Simulation summary

r²SCAN predicts that the 13 non-hydroxyl O atoms (those within 4 Å of the defect) at interstitial H (charge -1; as a hydroxyl; nearest metals Ga at 2.5 Å, In at 2.7 Å, Zn at 3.0 Å, In at 3.4 Å and In at 3.5 Å) in amorphous InGaZnO4 (cooled at 270 K/ps) (remark: not checked against measurements; a learned potential made the glass; it may ionize in a larger cell; metals trap two of the electrons, and in HSE06 such forms are almost never as stable as charge +1; without the cell's charged background, about 0.2 eV higher per unit of positive charge) has an average initial-state O 1s core-level binding energy shift relative to the same atoms in the defect-free structure of -0.02 eV.